r²SCAN+rVV10 predicts that orthorhombic NbMnTe₅ (Cmcm) has a D(E_F) with spin-orbit interaction of 0.24 per eV per atom.
r²SCAN predicts that tetragonal GaPt₉Mg₂ (P4/mmm) has a D(E_F) with spin-orbit interaction of 0.84 per eV per atom.
r²SCAN+rVV10 gives Sn4AsTe7 (P-3m1) a D(E_F) with spin-orbit interaction of 0.38 per eV per atom.
r²SCAN gives tetragonal Zn₃TaTi₂ (P4/mmm) a D(E_F) with spin-orbit interaction of 0.46 per eV per atom and a cohesive energy with SOC of 3.72 eV per atom.
r²SCAN predicts that orthorhombic Au₃Pt₃Mg₂ (Pmmm) has a D(E_F) with spin-orbit interaction of 0.28 per eV per atom.
r²SCAN+rVV10 predicts that tetragonal SnBaSb₂ (I4/mcm) has a D(E_F) with spin-orbit interaction of 0.15 per eV per atom.
r²SCAN predicts that cubic Fe₂₁Ta₂B₆ (Fm3̄m) has a D(E_F) with spin-orbit interaction of 0.65 per eV per atom and a cohesive energy with SOC of 5.31 eV per atom.
r²SCAN gives rhombohedral AuAgPt₂Ca₄ (R3̄m) a D(E_F) with spin-orbit interaction of 0.50 per eV per atom.